Simulation summary

MnCo3Ga4 (P4/mmm) by PBEsol → incompressibility 178 GPa
BaPdPb3 (I4mm) by r2SCAN → incompressibility 51 GPa